Computed values

Task: estimate the r²SCAN result for indium phosphide (InP) (F4̄3m, cubic) (in shear on (110) along [1-10], other stresses relaxed).
Answer: interatomic distance of the most elongated In-P neighbor pair at 0% applied shear strain 2.558 Å, interatomic distance of the most elongated In-P neighbor pair at 1.4% applied shear strain 2.558 Å, interatomic distance of the most elongated In-P neighbor pair at 3.5% applied shear strain 2.558 Å, interatomic distance of the most elongated In-P neighbor pair at 7% applied shear strain 2.559 Å, interatomic distance of the most elongated In-P neighbor pair at 10.5% applied shear strain 2.561 Å and interatomic distance of the most elongated In-P neighbor pair at 14% applied shear strain 2.564 Å